First-principles data

Calculations on PtAu7Zn4 (space group #2) with r2SCAN meta-GGA yield a field gradient Vzz (Pt) of 9.39 ×10²¹ V/m² and a field gradient's asymmetry (Pt) of 0.74.
Calculations on CePtGa (space group #62) with r2SCAN meta-GGA yield a field gradient Vzz (Pt) of 33.4 ×10²¹ V/m² and a field gradient's asymmetry (Pt) of 0.07.
With r2SCAN meta-GGA, we obtain for La4FeAu (space group #15) a field gradient Vzz (Au) of -12.2 ×10²¹ V/m², a field gradient's asymmetry (Au) of 0.92, a quadrupole coupling size (Au) of 162 MHz and a highest NQR line (Au) of 91.6 MHz.
Calculations on Pt3Cu6Au (space group #11) with r2SCAN meta-GGA yield a field gradient Vzz (Au) of 5.56 ×10²¹ V/m², a field gradient's asymmetry (Au) of 0.10, a quadrupole coupling size (Au) of 73.5 MHz and a highest NQR line (Au) of 36.8 MHz.
Calculations on HfCo2Au (space group #123) with r2SCAN meta-GGA yield a field gradient Vzz (Au) of 0.37 ×10²¹ V/m², a field gradient's asymmetry (Au) of 0.00, a quadrupole coupling size (Au) of 4.88 MHz and a highest NQR line (Au) of 2.44 MHz.
With r2SCAN meta-GGA, we obtain for SrAgAu4 (space group #216) a field gradient Vzz (Au) of -27.2 ×10²¹ V/m², a field gradient's asymmetry (Au) of 0.00, a quadrupole coupling size (Au) of 359 MHz and a highest NQR line (Au) of 180 MHz.
Calculations on Na2Au2Zn (space group Immm) with r2SCAN meta-GGA yield a field gradient Vzz (Au) of -34.1 ×10²¹ V/m² and a field gradient's asymmetry (Au) of 0.68.
With r2SCAN+rVV10, we obtain for RhAuBi4 (space group #123) a field gradient Vzz (Au) of -1.85 ×10²¹ V/m², a field gradient's asymmetry (Au) of 0.00, a quadrupole coupling size (Au) of 24.5 MHz and a highest NQR line (Au) of 12.3 MHz.
Calculations on Cs2AuHgCl (space group #129) with r2SCAN+rVV10 yield a field gradient Vzz (Au) of -4.15 ×10²¹ V/m², a field gradient's asymmetry (Au) of 0.00, a quadrupole coupling size (Au) of 54.9 MHz, a highest NQR line (Au) of 27.4 MHz, a field gradient Vzz (Hg) of 0.89 ×10²¹ V/m² and a field gradient's asymmetry (Hg) of 0.00.
Calculations on PtGe (space group P63/mmc) with r2SCAN meta-GGA yield a field gradient Vzz (Pt) of -14.5 ×10²¹ V/m² and a field gradient's asymmetry (Pt) of 0.00.
With r2SCAN meta-GGA, we obtain for CaMgPtGa (space group #36) a field gradient Vzz (Pt) of 24.6 ×10²¹ V/m² and a field gradient's asymmetry (Pt) of 0.16.
Calculations on SrTiNbIr2 (space group #119) with r2SCAN meta-GGA yield a field gradient Vzz (Ir) of -25.7 ×10²¹ V/m², a field gradient's asymmetry (Ir) of 0.16, a quadrupole coupling size (Ir) of 507 MHz and a highest NQR line (Ir) of 255 MHz.
With r2SCAN+rVV10, we obtain for BaHgNpBr6 (space group #149) a field gradient Vzz (Hg) of 0.74 ×10²¹ V/m² and a field gradient's asymmetry (Hg) of 0.00.
Calculations on SrHgRuO5 (space group #176) with r2SCAN meta-GGA yield a field gradient Vzz (Hg) of -58.4 ×10²¹ V/m², a field gradient's asymmetry (Hg) of 0.23, a quadrupole coupling size (Hg) of 546 MHz and a highest NQR line (Hg) of 276 MHz.
With r2SCAN+rVV10, we obtain for Ba2AuP3 (space group #69) a field gradient Vzz (Au) of -40.3 ×10²¹ V/m², a field gradient's asymmetry (Au) of 0.80, a quadrupole coupling size (Au) of 532 MHz and a highest NQR line (Au) of 293 MHz.
With r2SCAN meta-GGA, we obtain for Au2InAl2 (space group #194) a field gradient Vzz (Au) of -10.7 ×10²¹ V/m², a field gradient's asymmetry (Au) of 0.00, a quadrupole coupling size (Au) of 142 MHz and a highest NQR line (Au) of 70.8 MHz.
Calculations on Zr3RhPt2ZnAl2 (space group #38) with r2SCAN meta-GGA yield a field gradient Vzz (Pt) of 38.1 ×10²¹ V/m² and a field gradient's asymmetry (Pt) of 0.11.
With r2SCAN+rVV10, we obtain for Ba8RhN2 (space group #12) a field gradient Vzz (Rh) of -2.82 ×10²¹ V/m², a field gradient's asymmetry (Rh) of 0.38, a field gradient Vzz (N) of -0.82 ×10²¹ V/m², a field gradient's asymmetry (N) of 0.73, a quadrupole coupling size (N) of 0.405 MHz and a highest NQR line (N) of 0.378 MHz.
Calculations on SrPtIn5 (space group #123) with r2SCAN meta-GGA yield a field gradient Vzz (Pt) of 0.87 ×10²¹ V/m² and a field gradient's asymmetry (Pt) of 0.00.
With r2SCAN meta-GGA, we obtain for Sr3IrGa3 (space group #12) a field gradient Vzz (Ir) of -12.8 ×10²¹ V/m², a field gradient's asymmetry (Ir) of 0.79, a quadrupole coupling size (Ir) of 252 MHz and a highest NQR line (Ir) of 139 MHz.
With r2SCAN meta-GGA, we obtain for Pd3AgAu3 (space group #176) a field gradient Vzz (Au) of -2.08 ×10²¹ V/m², a field gradient's asymmetry (Au) of 0.77, a quadrupole coupling size (Au) of 27.6 MHz and a highest NQR line (Au) of 15.1 MHz.
With r2SCAN meta-GGA, we obtain for BaRhPtGe2 (space group I-4m2) a field gradient Vzz (Rh) of -0.41 ×10²¹ V/m².
With r2SCAN meta-GGA, we obtain for ordered La2In0.5Ga0.5 (space group #12) a field gradient Vzz (Ga) of 4.95 ×10²¹ V/m² and a field gradient's asymmetry (Ga) of 0.58.
Calculations on Ir4Zn2InSn (space group #123) with r2SCAN meta-GGA yield a field gradient Vzz (Ir) of -2.10 ×10²¹ V/m², a field gradient's asymmetry (Ir) of 0.77, a quadrupole coupling size (Ir) of 41.4 MHz and a highest NQR line (Ir) of 22.7 MHz.